{"formula": "ZrHfGa4", "sg": "P6/mmm", "xc": "r²SCAN+SOC", "volume [Å³ per atom]": 17.4}
{"formula": "SnSi5C6", "sg": "R3", "case": "-3% uniaxial strain along [0001]", "xc": "r2SCAN", "volume [Å³ per atom]": 10.9}
{"formula": "tetragonal Ta3B2", "sg": "P4/mbm, no. 127", "case": "-3% biaxial strain in the (110) plane", "xc": "r2SCAN", "volume [Å³ per atom]": 12.1}
{"formula": "MgSrCaFeO6", "sg": "F-43m", "xc": "PET-OMat-S (machine-learned potential)", "volume [Å³ per atom]": 13.0}